DFT results

PET-OMat-S (machine-learned potential) gives cubic perovskite CsHgF$_3$ ((111) in-plane biaxial strain of -3.6%, no out-of-plane cell relaxation) an energy relative to the unstrained cell of 19.19 meV/atom and a mean in-plane stress, positive in tension of -4.576 GPa.
PBEsol predicts that monoclinic Ge$_2$STe [No. 8] (biaxial ε$_∥$ = -0.5%, (001) plane) has an energy relative to the unstrained cell of 0.284 meV/atom and a mean in-plane stress, positive in tension of -0.399 GPa.
PET-MAD-S 1.6 (machine-learned potential) gives BaPbF6 [R-3] (+6.75% shear strain between [1-100] and [0001]) an energy relative to the unstrained cell of 3.161 meV/atom and a shear stress of 1.020 GPa.
PET-OMat-S (machine-learned potential) gives hexagonal CdS (uniaxially strained by +1% along [1$\bar{1}$00]) an energy relative to the unstrained cell of 0.410 meV/atom and a uniaxial stress, positive in tension of 0.498 GPa.
r2SCAN predicts that Mg6GeO8 [Fm-3m] (-3% biaxial strain in the (001) plane) has an energy relative to the unstrained cell of 19.84 meV/atom and a mean in-plane stress, positive in tension of -11.21 GPa.
PET-OMAD-S (machine-learned potential) gives A15 Cr$_3$Si (biaxial ε$_∥$ = -1%, (111) plane) an energy relative to the unstrained cell of 3.365 meV/atom and a mean in-plane stress, positive in tension of -4.945 GPa.
PBEsol predicts that orthorhombic InAl$_4$SbAs$_4$ [No. 44] ((001) in-plane biaxial strain of +1.5%, no out-of-plane cell relaxation) has an energy relative to the unstrained cell of 4.928 meV/atom and a mean in-plane stress, positive in tension of 2.036 GPa.
HSE06 predicts that CdNiC2O6 [R-3] (+2% biaxial strain in the (0001) plane, other dimensions held) (remark: doubtful: two programs disagree under PBEsol) has an energy relative to the unstrained cell of 8.125 meV/atom.